First-principles data

Ga₂AlIn₃N₆ in P31m / PET-OMat-S (machine-learned potential) / G_Hill: 76.95 GPa / E_Hill: 194.8 GPa / maximum zone-centre vibrational frequency of the computational cell: 675.8 cm-1 / enthalpy of mixing ΔH_mix from the P3m1 end members InGaN₂ and InAlN₂: -1.173 meV atom⁻¹ / Poisson's ratio (Voigt–Reuss–Hill average): 0.266 / empirical Vickers hardness estimate: 11.62 GPa
Ag₂As₂S₃Se₃ in Cm / PET-OMat-S (machine-learned potential) / G_Hill: 4.42 GPa / E_Hill: 12.21 GPa / maximum zone-centre vibrational frequency of the computational cell: 347.1 cm-1
LaGe₂TaO₈ in I-4m2 / MACE-MPA-0+D3(BJ) (machine-learned potential) / G_Hill: 67.74 GPa / E_Hill: 180.7 GPa / elastic stiffness constant C11: 306.2 GPa / elastic stiffness constant C12: 64.25 GPa / elastic stiffness constant C13: 131.6 GPa / elastic stiffness constant C33: 402.1 GPa
Ti₂Ag₄KCs₃Te₈ in Amm2 / PET-OMat-S+D3(BJ) (machine-learned potential) / G_Hill: 10.83 GPa / E_Hill: 27.97 GPa / maximum zone-centre vibrational frequency of the computational cell: 277.7 cm-1 / enthalpy of mixing ΔH_mix from the P42/mcm end members Cs₂Ag₂TiTe₄ and K₂Ag₂TiTe₄: 3.325 meV atom⁻¹ / Poisson's ratio (Voigt–Reuss–Hill average): 0.292 / vL (polycrystal): 2.604 km s⁻¹
Ir₂CoSi₆ in Immm / PET-OMat-S (machine-learned potential) / G_Hill: 43.14 GPa / E_Hill: 118.9 GPa / maximum zone-centre vibrational frequency of the computational cell: 395.7 cm-1 / Poisson's ratio (Voigt–Reuss–Hill average): 0.378 / vL (polycrystal): 5.354 km s⁻¹ / shear sound speed (polycrystalline): 2.373 km s⁻¹
AlGaIn₂AsP₃ in Cm / DFT (PBEsol) / G_Hill: 37.92 GPa / E_Hill: 96.82 GPa / enthalpy of mixing ΔH_mix from the Cm end members In₂GaAlAs₄ and In₂GaAlP₄: 1.279 meV atom⁻¹ / Poisson's ratio (Voigt–Reuss–Hill average): 0.277 / empirical Vickers hardness estimate: 5.726 GPa / vL (polycrystal): 5.283 km s⁻¹
MnCoBi2Sb2 in Pm / SevenNet-l3i5 (machine-learned potential) / G_Hill: 21.55 GPa / E_Hill: 57.94 GPa / maximum zone-centre vibrational frequency of the computational cell: 206.9 cm-1
MoZrSi in Fmmm / PET-OMat-S (machine-learned potential) / G_Hill: 96.38 GPa / E_Hill: 242.4 GPa / Poisson's ratio (Voigt–Reuss–Hill average): 0.258 / vL (polycrystal): 6.403 km s⁻¹ / shear sound speed (polycrystalline): 3.659 km s⁻¹ / Debye temperature from elastic wave velocities: 475.0 K
Ga4AlN5 in I-4 / PET-MAD-S 1.6 (machine-learned potential) / G_Hill: 115.3 GPa / E_Hill: 288.6 GPa / elastic stiffness constant C11: 317.9 GPa / elastic stiffness constant C12: 112.4 GPa / elastic stiffness constant C13: 148.8 GPa / elastic stiffness constant C33: 282.8 GPa
Ti2Ni2GeSi in P21/m / MACE-MPA-0 (machine-learned potential) / G_Hill: 79.53 GPa / E_Hill: 204.9 GPa / Poisson's ratio (Voigt–Reuss–Hill average): 0.288 / vL (polycrystal): 6.489 km s⁻¹ / shear sound speed (polycrystalline): 3.540 km s⁻¹ / Debye temperature from elastic wave velocities: 491.4 K
zinc blende GaAs in F-43m / optB88-vdW / G_Hill: 38.81 GPa / E_Hill: 95.21 GPa / elastic stiffness constant C11: 94.40 GPa / elastic stiffness constant C12: 39.92 GPa / elastic stiffness constant C44: 49.19 GPa / Poisson's ratio (Voigt–Reuss–Hill average): 0.227 [measured: shear modulus = 46.6 GPa, Young's modulus = 117 GPa, C11 = 118 GPa (zincblende), C12 = 53.8 GPa (cubic, single crystal), C44 = 59.4 GPa (zinc blende, 300 K), Poisson's ratio = 0.24]
TaCu₃SeS₃ in R3m / PET-OMat-S+D3(BJ) (machine-learned potential) / G_Hill: 26.74 GPa / E_Hill: 67.08 GPa / maximum zone-centre vibrational frequency of the computational cell: 404.8 cm-1 / enthalpy of mixing ΔH_mix from the P-43m end members Cu₃TaS₄ and Cu₃TaSe₄: -3.447 meV atom⁻¹ / Poisson's ratio (Voigt–Reuss–Hill average): 0.254 / vL (polycrystal): 3.792 km s⁻¹
K2Pb2Si2O7 in P-3 / MACE-MPA-0 (machine-learned potential) / G_Hill: 21.25 GPa / E_Hill: 54.39 GPa / elastic stiffness constant C11: 94.49 GPa / elastic stiffness constant C12: 39.22 GPa / elastic stiffness constant C13: 10.24 GPa / elastic stiffness constant C33: 73.21 GPa
Ga₂In₃P₄As in Imm2 / PET-OMAD-S+D3(BJ) (machine-learned potential) / G_Hill: 32.75 GPa / E_Hill: 85.28 GPa / Poisson's ratio (Voigt–Reuss–Hill average): 0.302 / empirical Vickers hardness estimate: 4.945 GPa / vL (polycrystal): 4.846 km s⁻¹ / shear sound speed (polycrystalline): 2.580 km s⁻¹
ordered PtGe₀.₅Si₀.₅ in P2₁/m / PET-OMAD-S (machine-learned potential) / G_Hill: 56.92 GPa / E_Hill: 153.7 GPa
L12 AgAu3 in Pm-3m / EAM (force field) / G_Hill: 32.22 GPa / E_Hill: 90.43 GPa / mixing enthalpy (reference states: Au and Ag, both in space group Fm-3m): -3.975 meV atom⁻¹